Calculated properties

- Sc2Ru3Pd3C2 (space group P-4m2): PET-OMat-S (machine-learned potential) Voigt–Reuss–Hill shear modulus 50.73 GPa, Young's modulus E in the Hill approximation 139.8 GPa, elastic stiffness coefficient c11 321.1 GPa, elastic stiffness coefficient c12 130.5 GPa, elastic stiffness coefficient c13 130.1 GPa, elastic stiffness coefficient c33 298.2 GPa
- YSc6InN8 (space group C2/m): SevenNet-0 (machine-learned potential) atomic volume 12.1 Å³ per atom
- magnetite (ferrosoferric oxide): PBEsol (remark: doubtful) N(E) within ~0.4 eV of EF 0.450 states/eV per atom
- AgHF2 (space group R-3m): PBE (remark: doubtful; without LO-TO splitting) highest-frequency Γ mode without LO–TO splitting 1305 1/cm
- BaHgGeSe4 (space group Ama2), +3.6% shear strain between [001] and [010]: LAK conduction-band effective mass 0.47 m_0
- CdTe (cadmium(II) telluride) (space group P6_3/mmc): LDA B0 64 GPa; vs observed: CdTe (zincblende, F-43m): bulk modulus 42 GPa
- TiCl4 (titanic chloride) (space group P2/c), -2.4% equibiaxial strain in (001): PBE+D3(BJ) computed band gap 2.37 eV
- SnCdO2 (space group Cm), in the SnZnO2 lattice: r2SCAN+D3(BJ) computed band gap 1.77 eV